anatase TiO2 (I41/amd) with F on 1.56% of the O sites (9.1×10²⁰ cm⁻³), periodic array of neutral dopants, at the undoped r2SCAN lattice, no spin-orbit coupling by TASK on r2SCAN geometries (remark: the same calculation in HSE06 missed its lab check) → Fermi level above the valence band edge 3.376 eV, optical effective mass of the electrons 0.933 m_e, unscreened plasma energy 1.16 eV
c-BN:S (F-43m) with S_N on 6.25% of N sites, 5.3×10²¹ cm⁻³, periodic array of neutral dopants, at the undoped r2SCAN lattice, no spin-orbit coupling by HSE06 on r2SCAN geometries (remark: this method missed its lab check; the Fermi level is uncertain) → Fermi level above the valence band edge 6.282 eV
Cl-doped CdTe (F-43m, 4.5×10²⁰ cm⁻³, 3.12% of Te sites substituted), periodic array of neutral dopants, at the undoped r2SCAN+rVV10 lattice, no spin-orbit coupling by HSE06 on r2SCAN geometries (remark: this method missed its lab check; the Fermi level is uncertain; the sampled k-points may miss some valleys) → Fermi level above the valence band edge 2.421 eV, rise of the absorption edge 0.985 eV
Zn2SnO4 (P4122) with Hf at 1.5×10²¹ cm⁻³ on 6.25% of Zn sites, periodic array of neutral dopants, site beside 6 O, at the undoped r2SCAN lattice, site symmetry 2, no spin-orbit coupling by r²SCAN (remark: the same calculation in HSE06 missed its lab check; another form is close in energy, and other methods may prefer it) → Fermi level above the valence band edge 3.845 eV, rise of the absorption edge 1.839 eV, optical effective mass of the electrons 0.635 m_e, unscreened plasma energy 2.59 eV